Calculated properties

MoSi$_{2}$, large monolayer island on the (110) surface, C11b structure, unreconstructed, Wulff shape at 0 K from the step along [1-10], the step along [1-11], the step along [3-31] and the step along [001] | PBEsol (remark: the same calculation in r2SCAN+rVV10 missed its lab check; not converged with the slab's thickness or the k-mesh) | island width ratio w$_{max}$/w$_{min}$ 3.82 | island perimeter fraction of [1-10]-oriented steps 74 % | island perimeter fraction of [1-11]-oriented steps 26 % | island perimeter fraction of [3-31]-oriented steps 0.0 % | island perimeter fraction of [001]-oriented steps 0.0 %